Calculated properties

Formula, Symmetry, System, Method, Remark, Result
ScPb2BiO6, P21/c, "neutral Sc-on-Pb antisite, 40-atom cell, from the pure elements", DFT-PBEsol, doubtful, defect formation energy -4.78 eV
trigonal LaCrP2O8, #147, -, r2SCAN+rVV10, -, maximum local spin moment 2.550 μ_B
Sc2Ni6Si, -, "(0001)-oriented film, slab thickness of about 11 Å, surface indexed in the ordered cell", HISS, -, theoretical bandgap 0.00 eV
cubic ordered V3Sn0.5Ge0.5, #200, "Zn substitutional on Ge (Zn_Ge), 1 of 4 replaced", AM05, -, "near-Fermi-level density of states (DOS, window half-width ≈ 0.4 eV) 1.360 states/eV per atom"
Cs2ThI6, -, "(111) film, about 14 Å thick (on the ordered crystal's own axes), with Br for the outermost I", TASK, -, E_vac − E_CBM 1.92 eV
tetragonal CsKNa2SeTe, #99, -, DFT-PBEsol, -, Hill-averaged shear modulus G_H 9.33 GPa; Hill Young's modulus E_H 23.96 GPa; stiffness matrix element C11 35.31 GPa; stiffness matrix element C12 7.30 GPa; stiffness matrix element C13 13.82 GPa; stiffness matrix element C33 26.11 GPa
monoclinic Au5Ag2, #15, "(110) face, 9.3 Å thin film", DFT (r2SCAN), -, "near-Fermi-level density of states (DOS, window half-width ≈ 0.2 eV) 0.282 states/eV per atom"
rhombohedral AgAu3Ga4O8, #166, -, DFT-PBEsol, -, cell volume per atom 11.9 Å3/atom
trigonal K2BaTa3O9, #164, "neutral K vacancy (V_K), 30-atom host supercell, chemical potentials taken from the elemental phases", SevenNet-0 (machine-learned potential), -, defect formation energy 1.17 eV
ZrNbSi4, F222, -, PET-OMat-S (machine-learned potential), -, cell volume per atom 15.7 Å3/atom
rhombohedral ZnAlAsS, #160, "(11-20) face, 5.9 Å thin film", r2SCAN+rVV10, -, E_vac − E_CBM 4.32 eV
orthorhombic GaAl2P3, #36, -, optB86b-vdW, doubtful: it includes the strain energy of another functional's geometry, ΔE_f -0.57 eV atom⁻¹
tetragonal Ca2PdIn, #123, "(110) face, 7.4 Å thin film", r2SCAN+SOC, -, "near-Fermi-level density of states (DOS, window half-width ≈ 0.2 eV) 0.683 states/eV per atom"
stannite-type Cu2CdSnTe4, -, "Pt substitutional on Cd (Pt_Cd), 1 of 4 replaced", DFT-PBEsol, -, substitutional energy 0.87 eV
cubic RhNiAl2, #225, "(110) face, 8.3 Å thin film", PET-OMat-S (machine-learned potential), -, surface energy per unit area 1.45 J/m2
diaboleite (H4Pb2CuO4Cl2), -, "S substitutional on Cl (S_Cl) (1-fold site), 1 of 4 replaced", hybrid DFT (HSE06), -, substitutional energy 2.94 eV
TaWSe3Te, P3m1, -, rVV10, -, "near-Fermi-level density of states (DOS, window half-width ≈ 0.4 eV) 0.444 states/eV per atom"
tetragonal AuAsO4, #82, "(100) face, 15.1 Å thin film", TASK, -, IP 8.19 eV
monoclinic ZrGa2Al3, #15, "(001) face, 3.9 Å thin film", DFT-PBEsol, -, workfunction 4.44 eV
Cs2NaLaBr2Cl4, I4/mmm, -, SevenNet-l3i5+D3(BJ) (machine-learned potential), -, ΔE_f -2.23 eV atom⁻¹
trigonal Cd2Zn4SeTe5, #156, "neutral Cd self-interstitial (Cd_i), 36-atom host supercell, chemical potentials taken from the elemental phases", PET-OMat-S (machine-learned potential), -, defect formation energy 1.83 eV
monoclinic IrRhCo10Ni2, #6, -, SevenNet-l3i5 (machine-learned potential), -, bulk modulus K 198 GPa
monoclinic Nb3Rh7, #12, -, r2SCAN+D3(BJ)-ATM, -, ΔE_f -0.54 eV atom⁻¹
monoclinic FeIr5, #8, "(010) face, 4.1 Å thin film", HSE12s, -, net magnetic moment μ 0.62 μB per atom
A15 W, -, "Fe substitutional (Fe_W) (12-fold site), 1 of 32 replaced", DFT-PBEsol, -, "near-Fermi-level density of states (DOS, window half-width ≈ 0.4 eV) 0.496 states/eV per atom; spin polarisation near the Fermi level 1.15 %; total magnetization of the cell 1.677 μ_B; maximum local spin moment 1.560 μ_B"
ZrGeO4, C2/c, "Fe substituting for Zr, 1 in 4", N12, -, total magnetization of the cell 4 μ_B; maximum local spin moment 3.227 μ_B
orthorhombic Sr2CdO3, #44, "neutral Cd vacancy (V_Cd), 30-atom host supercell, chemical potentials taken from the elemental phases", hybrid DFT (HSE06), doubtful: it includes the strain energy of another functional's geometry, defect formation energy 4.46 eV
tetragonal Ti5Pd3, #123, "(110) face, 6.1 Å thin film", hybrid DFT (HSE06), doubtful: it includes the strain energy of another functional's geometry, surface energy per unit area 2.02 J/m2
orthorhombic Rb2Pt3Se4, #69, -, hybrid DFT (HSE06), -, theoretical largest energy gap near the Fermi level 2.025 eV; theoretical highest occupied to lowest unoccupied eigenvalue gap 2.025 eV
trigonal PtNiAl3, #156, "Ir substitutional on Pt (Ir_Pt), 1 of 6 replaced", optB88-vdW, doubtful: it includes the strain energy of another functional's geometry, substitutional energy 0.25 eV
trigonal SnGe2SSe2, #156, -, DFT (LDA), doubtful: it includes the strain energy of another functional's geometry, ΔE_f -0.35 eV atom⁻¹
tetragonal YScInAl, #99, "neutral Sc antisite on the Y site (Sc_Y), 32-site supercell", HSE03, -, "near-Fermi-level density of states (DOS, window half-width ≈ 0.4 eV) 0.505 states/eV per atom"